Computed values

At the r2SCAN level, Mn2Ir6B (Fm-3m) shows a principal component of the electric field gradient at the iridium site of -13.3 ×10²¹ V/m² and a η of the EFG at Ir of 0.00. At the r2SCAN level, LaCuAuSi2 (I-4m2) shows a principal component of the electric field gradient at the gold site of -11.6 ×10²¹ V/m², a η of the EFG at Au of 0.00, an abs(CQ) for Au of 153 MHz and a maximum gold nuclear quadrupole resonance (NQR) frequency of 76.7 MHz.